| Formula | Case | Theory | Remark | Minimum Ta-Cu distance from the solute [angstrom] | Minimum Ta-Al distance from the solute [angstrom] | Voronoi polyhedral volume of the Ta solute atom [Å³] |
|---|---|---|---|---|---|---|
| Ta_Cu substitution at the CSL Σ5 (310)[001] symmetric tilt boundary in θ CuAl2 | solute at its minimum-energy site, area per solute 0.91 nm² | DFT-r2SCAN | a lower, rearranged form isn't counted | 2.59 | 2.67 | 16.1 |